dried non-crystalline SiO2 with strained, surface-exposed Si and free OH at an areal density of 1.4 nm⁻², C atom (in C2H5O; bonded to 3 H and C) of reacted Si(OEt)4 (split into C6H15O3Si (on O) and C2H5O (on Si)), coverage 0.69 per nm² by r2SCAN on r2SCAN+rVV10 geometries (remark: one small patch, and a learned potential made the glass; the surface is metastable, as it has a lower form; other products may be lower) => atoms-in-molecules (AIM) charge on C in the ground state 0.04 e, net Bader charge of the core-ionized carbon atom, core-hole charge included -1.11 e, adsorbate's uptake of Bader electrons in response to core ionisation (overstates the charge transfer) 0.07
(2×1)-reconstructed Si(100) with OH/H-capped dimers (one of each per dimer, every OH on the same side of the row) after OH→F exchange of 0.8 per nm², reaction OH(surface) + 1/2 F2(g) → F(surface) + 1/2 O2(g) + 1/2 H2(g), 1.18 nm² cell by HSE06//r2SCAN+rVV10 (remark: r2SCAN+rVV10 missed its lab check on metals) => mean ΔE_rxn from zero up to this coverage -0.64 eV
amorphous Al2O3 bearing 7.2 OH groups per square nanometer, surface O atom (bonded to H and Al, and to Hf of the adsorbate; 0.5 Å below the adsorbate-free surface's top heavy atom) beside reacted Hf(NEtMe)4 (turned into C12H33HfN4 (with H from the slab, on O)), coverage 0.45 per nm² by PBEsol ΔSCF on r2SCAN+rVV10 geometries (remark: its lab check passed, but had no case like this; one small patch, and a learned potential made the glass; the surface is metastable, as it has a lower form; other products may be lower) => O 1s XPS peak position on a binding-energy scale zeroed at the adsorbate-free surface's vacuum level and calibrated with one measured line 537.00 eV, oxygen 1s core-electron binding energy shift (ΔCEBE) from the same level in the substrate 0.95 eV
scission of surface-bound CH3CH(CH3)NC(CH3)(O)NCH(CH3)CH3 into surface-bound CH3CH(CH3)NC(CH3)O and CH3CH(CH3)N on Cu(111) by harmonic transition-state theory on RPBE//rev-vdW-DF2 => log10 of the forward rate constant in s⁻¹ at 200 °C 10.4, log10 of the forward rate constant in s⁻¹ at 300 °C 10.8, log10 of the forward rate constant in s⁻¹ at 400 °C 11.2, log₁₀(k_−1/s⁻¹), reverse step, per site with θ = 1 for each reacting adsorbate, T = 300 °C -11.1
an O vacancy with added H near the interface of amorphous HfO2 on amorphous In2O3, 0.6 Å into the amorphous In2O3 from interface 1 by HSE (remark: one site in one model; a lower structure may be missing; the passivant doesn't stay bonded at the defect; includes a wider rearrangement of the stack; not checked against measurements) => ΔE of the passivation reaction with H2 molecules as reference, EF = midgap of a-In2O3 (ΔE < 0 exothermic) -3.08 eV
rupture of the Si–N linkage of Si(OH)3–NHSiF3 (a molecular model of silicon nitride) on reaction with the F⁻ ion in water, 3 further explicit waters, etchant at 1 mol/L, associative path by PBE0-D3(BJ)/SMD//B3LYP-D4 (remark: this method missed its lab check; ωB97M-V's Si-N barriers are far below those from measured etch rates) => Gibbs energy of activation at 25 °C taken as the largest increase from the reactants or any preceding minimum 70.0 kJ mol⁻¹, log10(k_Eyring/s⁻¹) per bond at 25 °C with 1 mol/L etchant 0.5
diamond-cubic germanium, substitutional B (B_{Ge}), charge -1, no free-carrier scattering, 1e20 defects/cm³ by r2SCAN + T-matrix and Boltzmann transport (remark: this method missed its lab check on dopants that give free carriers) => lattice thermal conductivity reduction at room temperature 21 %, 1/κ_defective − 1/κ_pristine at room temperature 4.5 m K/kW
free-standing HfO2 slab (parent phase: antipolar orthorhombic Pbca, orientation: (001), cation layers: 6), indexed on a 10.0 × 5.2 × 5.0 Å cell, with 2 × (O replaced by NH) on each face per 52 Å² cell by one-shot HSE06 on r2SCAN+rVV10 orbitals and geometries (remark: not checked against measurements; sensitive to the arrangement of H) => IP − IP_bare (each from the bulk valence band edge and averaged over both faces) -1.05 eV
amorphous InGaZnO4 of low density (4.75 g/cm³), O atom (bonded to 1 Ga and 2 Zn; to 1 In, 1 Ga and 2 Zn without the defect; 2.28 Å from the defect) at interstitial H (charge -1; as a hydroxyl; nearest metals Ga at 2.5 Å, Zn at 2.5 Å, Ga at 2.9 Å, Zn at 2.9 Å and Zn at 3.2 Å) by LAK on r2SCAN geometries (remark: such values missed their lab check; a learned potential made the glass; metals trap two of the electrons, and in HSE06 such forms are almost never as stable as charge +1; includes a lasting rearrangement of the glass) => ¹⁷O quadrupole coupling C_Q (eQV_zz/h) 4.40 MHz
elemental potassium (Cmcm, no. 63), axes a < b < c by RPBE + Boltzmann transport with electron-phonon scattering (remark: in the main functional it relaxed into a higher symmetry) => ρph along the a axis at 295 K 6.78 μΩ cm, phonon-limited electrical resistivity along b at 295 K 6.78 μΩ cm, electrical resistivity due to phonon scattering at 295 K, current along c 6.82 μΩ cm, 295 K lattice-scattering resistivity ρph (harmonic mean over the three principal axes) 6.80 μΩ cm, electron mean free path at 295 K, ρλ/ρph 34.9 nm
gas-phase ion-pair formation e⁻ + SeH(NEtMe) → Se(NEtMe)⁺ + H⁻ + e⁻ by B2GP-PLYP-D3(BJ)//ωB97X-D3(BJ) (remark: not checked against measurements) => Eth (thermochemical, 0 K) 9.62 eV
the Σ31 (651)[-111] symmetric tilt grain boundary in CsCl-type RhAl by r²SCAN (remark: not checked against measurements) => grain boundary energy 1.406 J/m2, area-normalized excess volume 0.33 Å